Calculated properties

HSE06-D3(BJ)//r²SCAN+rVV10 with a CCSD(T) cluster correction run on α-cristobalite SiO₂(101) with a single-silanol density of 4.9 nm⁻², reaction O-B(OiPr)2* + H2O → O-B(OH)(OiPr)* + iPrOH (co-reactant's ligand exchange; following O-H* + B(OiPr)3 → O-B(OiPr)2* + iPrOH; the grafted B is bonded to one O of the surface), calculated in a cell of 1.63 square nanometers (remark: not checked against measurements) finished: E(pre-reaction complex) − E(surface) − E(gas-phase reactant) = -0.60 eV, net energy change from isolated reactants to isolated products = 0.55 eV, reaction energy from isolated reactants to adsorbed products (before desorption) = -0.33 eV, desorption energy of the gas-phase product = 0.89 eV